Simulation summary

Crystal, Symmetry, Theory, Superconducting Tc (mu* = 0.10) [K], Superconducting Tc (mu* = 0.16) [K]
rhombohedral Zr6ON, #148, r²SCAN, 0.36, 0.00
Nb4Co4Si7, I4/mmm, r²SCAN, 0.50, 0.00